Li2AuTl [F-43m], r2SCAN structure / PBEsol (remark: the lattice has imaginary phonons at 295 K in one or more functionals) / ballistic conductance per area (across the (001) plane): 0.708 ×10¹⁵ S/m² / ballistic conductance per area (across the (110) plane): 0.697 ×10¹⁵ S/m² / ballistic conductance per area (across the (111) plane): 0.711 ×10¹⁵ S/m²
Pd3Be [Cmcm, orthorhombic], r2SCAN structure, axes a < c < b / PBEsol / ballistic conductance per area (across the (001) plane): 0.529 ×10¹⁵ S/m² / ballistic conductance per area (across the (100) plane): 0.750 ×10¹⁵ S/m² / ballistic conductance per area (across the (010) plane): 0.565 ×10¹⁵ S/m² / ballistic conductance per area (across the (110) plane): 0.726 ×10¹⁵ S/m² / ballistic conductance per area (across the (101) plane): 0.712 ×10¹⁵ S/m² / ballistic conductance per area (across the (011) plane): 0.524 ×10¹⁵ S/m²
Y3PbC [Pm-3m, cubic], r2SCAN structure / LAK / ballistic conductance per area (across the (001) plane): 0.362 ×10¹⁵ S/m² / ballistic conductance per area (across the (110) plane): 0.338 ×10¹⁵ S/m² / ballistic conductance per area (across the (111) plane): 0.334 ×10¹⁵ S/m²
LuPtSi [Pnma, orthorhombic], r2SCAN structure, axes b < a < c / r2SCAN / ballistic conductance per area (across the (001) plane): 0.338 ×10¹⁵ S/m² / ballistic conductance per area (across the (100) plane): 0.373 ×10¹⁵ S/m² / ballistic conductance per area (across the (010) plane): 0.599 ×10¹⁵ S/m² / ballistic conductance per area (across the (110) plane): 0.539 ×10¹⁵ S/m² / ballistic conductance per area (across the (101) plane): 0.356 ×10¹⁵ S/m² / ballistic conductance per area (across the (011) plane): 0.555 ×10¹⁵ S/m²